Computed values

A Sb_{Mg} center in güggenite (MgCu₂O₃) (1 in 8) was studied in PET-MAD-S 1.6 (machine-learned potential), where its energy of substitution equals 4.15 eV.